At the DFT-r2SCAN level, OsMo17N36 (Cm) shows a mass density of 7.56 g cm⁻³, an energy above the convex hull of competing phases of 97 meV atom⁻¹ and a cohesive energy E_c of 5.43 eV per atom.
According to DFT-r2SCAN, the (100) surface of Nd3AlC (Pm-3m) has a surface formation energy of 0.91 J/m².
According to DFT-r2SCAN, hexagonal Zr2MnFe3 (P63/mmc) has an average formation energy E_f for a vacancy set of 3.10 eV.
According to DFT-r2SCAN, monoclinic LuFe10Si2 (C2/m) has a highest magnetic moment on any atom of 2.77 μB, a net magnetization of 1.69 T, an unsigned degree of spin polarisation at E_F of 31 % and a ferromagnetic stabilization energy relative to the lowest competing magnetic order of 150 meV per magnetic atom.
At the DFT-HSE06 level, Sb2TeSe2 (R3m) shows a computed E_g of 0.49 eV.
At the r2SCAN+rVV10 level, rhombohedral CaGa2I6 (R-3) shows a modulus of rigidity (G) of 8 GPa and a modulus of elasticity in tension of 21 GPa.
According to DFT-HSE06, tetragonal Rb2TeCl4 (I4/mmm) has a computed E_g (direct) of 3.18 eV.
According to DFT-r2SCAN, the hafnium tin carbide MAX phase(0001) surface (remark: on the Hf side of (0001), next to Hf) has an activation barrier E_a for H2O(ads) dissociation calculated with the r2SCAN functional of 0.20 eV, a final-state energy for H2O dissociation onto adjacent sites (r2SCAN) of -4.56 eV and a r2SCAN transition-state energy for H2O dissociation of -0.649 eV.
According to DFT-r2SCAN, the tetragonal Ag16Mg7ZnGe8O32(101) surface (I-4) (remark: may be polar) has a surface formation energy of 0.93 J/m².
According to r2SCAN+rVV10, monoclinic Rb3GdBr6 (C2) has a K_0 of 8 GPa.
According to DFT-r2SCAN, the (100) surface of BeCdSi2As4 (I-4) has a VBM depth below vacuum of 5.05 eV.
According to DFT-r2SCAN, the hcp hafnium(0001) surface has a surface formation energy of 1.97 J/m².
At the HSE06, as a correction to r2SCAN level, a (110) slab of orthorhombic magnesium indium oxide (MgIn2O4) (Imma) shows an E_vac − E_C (HSE06) of 3.89 eV and an ionization energy (HSE06) of 6.86 eV.
At the DFT-r2SCAN level, monoclinic BaLaTe4 (C2/m) shows a formation energy from the elements of -1.50 eV per atom.
At the the study of doping limits (r2SCAN, against HSE06's band edges) level, monoclinic Ag2CdGeSeS3 (Cm) shows a depth of the n-type pinning level below the bottom of the conduction band of 0.26 eV and a p-type Fermi-level pinning energy above the valence-band maximum of 0.35 eV.
At the DFT-r2SCAN level, FePd6 (C2/m) shows a magnetization M of 0.77 μ_B/atom.